Formula  Symmetry  Theory  Result
ordered Hg0.2Zn0.8S  I-4m2, No. 119  Stillinger-Weber (force field)  shear modulus (Hill average) 20.71 GPa; Young's modulus (Hill average) 56.88 GPa; elastic constant C11 104.0 GPa; elastic constant C12 55.28 GPa; elastic constant C13 62.92 GPa; elastic constant C33 102.2 GPa
In2GaAs3 (indium gallium arsenide)  Imm2, No. 44  PET-MAD-S 1.6 (machine-learned potential)  shear modulus (Hill average) 29.83 GPa; Young's modulus (Hill average) 76.22 GPa; Poisson's ratio (Hill average) 0.278; Vickers hardness (empirical estimate) 4.504 GPa; longitudinal speed of sound in a polycrystal 4.204 km/s; transverse speed of sound in a polycrystal 2.333 km/s